DFT results

hexagonal LaCu2 [No. 191], single-crystalline, (10-10) top surface, in-plane current with I ⟂ [0001], specularity parameter p = 0 at all surfaces | r2SCAN + a Boltzmann size-effect model (remark: not checked against measurements; its bulk resistivity comes from a calculation that missed its lab check) | thin-film resistivity at 295 K (5 nm thick) 25.0 μΩ cm | thin-film resistivity at 295 K (10 nm thick) 21.0 μΩ cm | thin-film resistivity at 295 K (20 nm thick) 18.7 μΩ cm
hexagonal Ru2B3 [No. 194], Fuchs–Sondheimer p = 0, no grain-boundary scattering, averaged over orientations | RPBE + a Boltzmann size-effect model (remark: not checked against measurements; its bulk resistivity comes from a calculation that missed its lab check) | thin-film resistivity at 295 K (5 nm thick) 21.4 μΩ cm | thin-film resistivity at 295 K (10 nm thick) 14.1 μΩ cm | thin-film resistivity at 295 K (20 nm thick) 10.1 μΩ cm | thin-film resistivity at 295 K (50 nm thick) 7.58 μΩ cm
beta-LiAl [No. 227], single-crystalline, (110) top surface, in-plane current with I ⟂ [1-10], specularity parameter p = 0 at all surfaces | r2SCAN + a Boltzmann size-effect model (remark: not checked against measurements; its bulk resistivity comes from a calculation that missed its lab check) | thin-film resistivity at 295 K (5 nm thick) 81.9 μΩ cm | thin-film resistivity at 295 K (10 nm thick) 61.8 μΩ cm | thin-film resistivity at 295 K (20 nm thick) 50.5 μΩ cm
L10 PdZn, single-crystalline, (001) top surface, in-plane current with I ⟂ [100], specularity parameter p = 0 at all surfaces | r2SCAN + a Boltzmann size-effect model (remark: not checked against measurements; its bulk resistivity comes from a calculation that missed its lab check) | thin-film resistivity at 295 K (5 nm thick) 29.7 μΩ cm | thin-film resistivity at 295 K (10 nm thick) 17.8 μΩ cm | thin-film resistivity at 295 K (20 nm thick) 11.3 μΩ cm